According to r²SCAN, Zr3NbSb (C2/m, monoclinic) has a Zr-4d N(EF) per eV per Zr atom of 1.09, a Nb-4d N(EF) per eV per Nb atom of 0.94, a Sb-5s N(EF) per eV per Sb atom of 0.024 and a Sb-5p N(EF) per eV per Sb atom of 0.17.

At the r²SCAN level, CrFe3 (Pm-3n, cubic) shows a Cr-3d N(EF) per eV per Cr atom of 0.61 and a Fe-3d N(EF) per eV per Fe atom of 0.37.

According to r²SCAN, Pd8AgSb2 (Immm, orthorhombic) has a Pd-4d N(EF) per eV per Pd atom of 0.23, an Ag-4d N(EF) per eV per Ag atom of 0.070, a Sb-5s N(EF) per eV per Sb atom of 0.073 and a Sb-5p N(EF) per eV per Sb atom of 0.36.

According to r²SCAN, Nb6AlSb (Pm-3, cubic) has a Nb-4d N(EF) per eV per Nb atom of 1.27, an Al-3p N(EF) per eV per Al atom of 0.41, a Sb-5s N(EF) per eV per Sb atom of 0.028 and a Sb-5p N(EF) per eV per Sb atom of 0.17.